Simulation summary

compound & symmetry & system & experimental value & method & result \\
\hline
hexagonal dihafnium sulfide (Hf$_{2}$S) & P6$_{3}$/mmc & - & density 11 g/cm³ (x-ray) & HSE06+D3 & density 11.56 g/cm^3 \\
monoclinic calcium metavanadate (CaV$_{2}$O$_{6}$) & C2/m & gap: G0W0 & - & the Bethe-Salpeter equation (on r2SCAN's bands) & BSE binding energy of the lowest singlet exciton 1.794 eV; splitting between the lowest singlet and the lowest bright exciton 0.000 meV; splitting between the lowest singlet and the first non-dark singlet 0.000 meV; total oscillator strength f$_{tot}$ of the first bright exciton 0.16 per nm³; oscillator strength of the first bright exciton along its strongest polarization direction 0.5 per nm³; exciton singlet–triplet splitting 159.9 meV \\
orthorhombic Cl$_{15}$K$_{6}$Rb$_{4}$Tl$_{5}$ & Immm & - & - & r2SCAN+rVV10 & magnetic moment per atom 0.00 μB/atom \\
InOI & Pmmn & - & - & optB86b-vdW & density 5.83 g/cm^3; energy above the convex hull of competing phases 33 meV atom⁻¹ \\